{"formula": "Li₂CeN₂(10-11) surface", "sg": "P-3m1", "case": "8.0-Å-thick slab", "xc": "HSE06", "electron affinity [eV]": 1.21}
{"formula": "CaY₃Zr₂N₆(1 0 0) surface", "sg": "C2/m", "case": "21.3-Å-thick slab", "xc": "PBEsol", "density of states within about 0.2 eV of the Fermi level [states/eV per atom]": 0.136}
{"formula": "C14 Be₂Re(10-10) surface", "case": "3.8-Å-thick slab", "xc": "HSE06", "density of states within about 0.2 eV of the Fermi level [states/eV per atom]": 0.271}
{"formula": "GaAl₄As₂Sb₃(0 1 0) surface", "sg": "Cm", "case": "4.2-Å-thick slab", "xc": "LDA", "remark": "doubtful: it includes the strain energy of another functional's geometry", "surface energy [J/m2]": 0.67}
{"formula": "Ta2O5", "sg": "Pmmn", "case": "Ge substituting for O (site 1 of 3), 10% Ge", "xc": "PBEsol", "largest spin moment on one atom [μB]": 0.000}
{"formula": "YCu2AlGa", "sg": "Fmm2", "xc": "PET-OMAD-S (machine-learned potential)", "energy of mixing from YCu2Ga2 and YCu2Al2 in the I4/mmm structure [meV/atom]": -1.333}
{"formula": "VCo6Ge6", "sg": "P6/mmm", "case": "(10-11) surface, 3.7 Å film", "xc": "PBEsol", "work function [eV]": 4.64}
{"formula": "PtNi₃Al₆(11-20) surface", "sg": "P3m1", "case": "6.1-Å-thick slab", "xc": "r2SCAN", "work function [eV]": 4.77}
{"formula": "V4Mo5", "sg": "C2/m", "case": "neutral Mo vacancy (site 2 of 3), 36-atom cell", "xc": "r2SCAN", "density of states within about 0.4 eV of the Fermi level [states/eV per atom]": 0.761}
{"formula": "RbKMgH₄(1 0 0) surface", "sg": "I4mm", "case": "6.1-Å-thick slab", "xc": "sX-LDA", "calculated band gap [eV]": 2.66}
{"formula": "TiNb3Co8", "sg": "P3m1", "case": "neutral Co vacancy (site 2 of 4), 36-atom cell", "xc": "PBEsol+DMFT", "largest lasting moment of a d shell in the paramagnet [μB]": 0.455, "largest instantaneous moment of a d shell [μB]": 1.772}
{"formula": "Ca₂MgPAs(1 1 0) surface", "sg": "Cmc2₁", "case": "12.2-Å-thick slab", "xc": "HSE06", "ionization potential [eV]": 3.46}